[PBEsol on HSE06 geometries] monoclinic ZrO2 (No. 14), substitutional Fe impurity at the Zr site, spin-2 center in the -2 charge state, symmetry close to C1: total spin-up minus spin-down population of the Fe atoms = 3.62 electrons, total spin-up minus spin-down population of the O atoms = 0.36 electrons, total spin-up minus spin-down population of the Zr atoms = 0.03 electrons